- the reaction WO2Cl2(g) + H2(g) → W(s) + O2(g) + 2 HCl(g): r2SCAN+rVV10//rev-vdW-DF2 (remark: this method missed its lab check, putting depositions too far uphill) electronic reaction energy 5.52 eV, reaction free energy with each gas at 1 bar (200 °C) 4.87 eV, reaction free energy with each gas at 1 bar (300 °C) 4.74 eV, reaction free energy with each gas at 1 bar (400 °C) 4.61 eV
- reaction CoCp2(g) + 2/3 Si3H8(g) → CoSi2(s) + 5 C2H2(g) + 8/3 H2(g): r2SCAN+rVV10//rev-vdW-DF2 (remark: this method missed its lab check, putting depositions too far uphill) electronic reaction energy 9.00 eV, reaction free energy with each gas at 1 bar (200 °C) 4.43 eV, reaction free energy with each gas at 1 bar (300 °C) 3.59 eV, reaction free energy with each gas at 1 bar (400 °C) 2.73 eV
- the reaction MoCl5(g) + 5/6 Al(CH3)3(g) → Mo(s) + 5/6 AlCl3(g) + 5/2 CH3Cl(g): r2SCAN+rVV10//rev-vdW-DF2 (remark: this method missed its lab check, putting depositions too far uphill) electronic reaction energy -1.29 eV, reaction free energy with each gas at 1 bar (200 °C) -1.96 eV, reaction free energy with each gas at 1 bar (300 °C) -2.10 eV, reaction free energy with each gas at 1 bar (400 °C) -2.24 eV
- reaction Rh(hfac)(CO)2(g) + 5/2 H2(g) → Rh(s) + 2 CF3CHO(g) + 2 CO(g) + CH4(g), hfac: hexafluoroacetylacetonate: optB88-vdW//rev-vdW-DF2 (remark: this method missed its lab check, putting depositions too far uphill) electronic reaction energy 1.04 eV, reaction free energy with each gas at 1 bar (200 °C) -0.35 eV, reaction free energy with each gas at 1 bar (300 °C) -0.68 eV, reaction free energy with each gas at 1 bar (400 °C) -0.99 eV